Compound & Space group & System & Functional & Remark & Result & measured \\
\hline
Pt5Se6Te4 & P-3m1 & +1.5% uniaxial strain along [1-100] & rVV10 & - & density of states within about 0.4 eV of the Fermi energy 0.394 states/eV per atom; E$_{strain}$ 1.670 meV/atom; σ (uniaxial, tension positive) 1.555 GPa & - \\
SnCd$_{7}$Se$_{4}$Te$_{4}$ & Pm & - & r2SCAN+rVV10 & - & density of states within about 0.4 eV of the Fermi energy 0.118 states/eV per atom & - \\
PtNi$_{7}$Si$_{8}$ & Cm & - & LDA & - & density of states within about 0.4 eV of the Fermi energy 0.292 states/eV per atom & - \\
FeCo$_{2}$Al$_{3}$ & I4/mmm & - & PBEsol & doubtful: the average over energy may be far from the value at the Fermi level itself, and can even change the other way & density of states within about 0.4 eV of the Fermi energy 0.710 states/eV per atom & - \\
Hf$_{3}$PtS$_{4}$Te$_{4}$ & P2/m & +3% biaxial strain in the (100) plane & r2SCAN+rVV10 & - & density of states within about 0.4 eV of the Fermi energy 0.240 states/eV per atom & - \\
Hf$_{2}$ZrTaS$_{8}$ & P3m1 & at 8 GPa & r2SCAN+rVV10 & - & density of states within about 0.4 eV of the Fermi energy 0.224 states/eV per atom & - \\
Sn$_{3}$Si$_{3}$C$_{4}$Ge$_{2}$ & Cm & +0.8% biaxial strain in the (001) plane & r2SCAN & - & density of states within about 0.4 eV of the Fermi energy 0.110 states/eV per atom; E$_{strain}$ 1.488 meV/atom; average in-plane stress (σ$_{xx}$ + σ$_{yy}$)/2 (tensile > 0) 1.899 GPa & - \\
C18H12CuS12 & P-1 & - & LAK & - & density of states within about 0.4 eV of the Fermi energy 0.135 states/eV per atom & - \\
Nb15Co & Cmmm & -1.6% uniaxial strain along [010] & HSE06 & - & density of states within about 0.4 eV of the Fermi energy 0.972 states/eV per atom & - \\
LiNi$_{2}$ & Imma & - & PBEsol & - & density of states within about 0.4 eV of the Fermi energy 0.974 states/eV per atom; degree of spin polarisation around E$_{F}$ -44.20 %; max. Γ phonon freq. (computed cell) 550.1 1/cm; largest atomic spin magnetic moment 0.442 μ_B & - \\
NbMo$_{2}$Pt$_{2}$Si$_{6}$ & Cm & - & r2SCAN & - & density of states within about 0.4 eV of the Fermi energy 0.467 states/eV per atom & - \\
Cu$_{4}$Al & P2$_{1}$3 & - & PBEsol & doubtful & density of states within about 0.4 eV of the Fermi energy 0.306 states/eV per atom & - \\
Ti$_{7}$CoCu$_{8}$ & Pmm2 & +1.5% uniaxial strain along [001] & r2SCAN & - & density of states within about 0.4 eV of the Fermi energy 0.616 states/eV per atom; E$_{strain}$ 0.825 meV/atom; σ (uniaxial, tension positive) 1.414 GPa & - \\
Y$_{3}$Sc$_{2}$SiTe$_{5}$ & C2/m & -1.6% biaxial strain in the (010) plane & HSEsol+SOC & - & density of states within about 0.4 eV of the Fermi energy 0.239 states/eV per atom & - \\
Cr$_{4}$SiN$_{3}$ & P6$_{3}$/mmc & on the lattice of Cr4AlN3 & r2SCAN & - & density of states within about 0.4 eV of the Fermi energy 0.428 states/eV per atom; degree of spin polarisation around E$_{F}$ 24.64 %; largest atomic spin magnetic moment 2.867 μ_B & - \\
Ba$_{2}$Nb$_{5}$O$_{9}$ & P4/mmm & - & vdW-DF-cx & - & density of states within about 0.4 eV of the Fermi energy 0.209 states/eV per atom & - \\
Ta3W2Ru & Cmmm & - & optB88-vdW & - & density of states within about 0.4 eV of the Fermi energy 0.512 states/eV per atom & - \\
FeNi3 & P4/mmm & - & rVV10 & not the ground state & density of states within about 0.4 eV of the Fermi energy 1.364 states/eV per atom; degree of spin polarisation around E$_{F}$ -9.63 %; largest atomic spin magnetic moment 2.900 μ_B; magnetocrystalline anisotropy energy (positive for an easy axis) -0.004 meV/atom; MAE density (easy axis if positive) -0.052 MJ/m³; element-resolved orbital moment for the most magnetic element 0.065 μ_B & FeNi3 (Cu3Au type, Pm-3m): ordered moment = 2.97 μB (for Fe, ordered, neutron diffraction); FeNi3 (Pm-3m): magnetic anisotropy constant = -0.0025 MJ/m³ (slowly cooled, ordered) \\
La$_{9}$Co$_{2}$NiBi$_{3}$ & P$\bar{3}$m1 & +2.4% uniaxial strain along [1-100] & r2SCAN & doubtful: the cells may differ in a second way, such as a distortion that only some of them made, so their differences needn't come from the stated change & density of states within about 0.4 eV of the Fermi energy 0.873 states/eV per atom & - \\
Al$_{8}$N$_{2}$P$_{4}$SbAs & Amm2 & -1.5% uniaxial strain along [001] & r2SCAN & - & density of states within about 0.4 eV of the Fermi energy 0.039 states/eV per atom; E$_{strain}$ 1.051 meV/atom; σ (uniaxial, tension positive) -1.182 GPa & - \\
Cr$_{4}$CP$_{3}$ & C2 & at 8 GPa & r2SCAN & - & density of states within about 0.4 eV of the Fermi energy 0.581 states/eV per atom & - \\
In$_{2}$BiSe & R$\bar{3}$m & - & r2SCAN & - & density of states within about 0.4 eV of the Fermi energy 0.407 states/eV per atom & - \\
Ag$_{3}$Cu$_{3}$Pt & Cmcm & +1% biaxial strain in the (100) plane, other dimensions held & PBEsol & - & density of states within about 0.4 eV of the Fermi energy 0.304 states/eV per atom; E$_{strain}$ 2.669 meV/atom; average in-plane stress (σ$_{xx}$ + σ$_{yy}$)/2 (tensile > 0) 3.143 GPa & - \\
ReSnTeS$_{2}$Se & Cm & +3% biaxial strain in the (010) plane & HSE06 & - & density of states within about 0.4 eV of the Fermi energy 0.274 states/eV per atom & - \\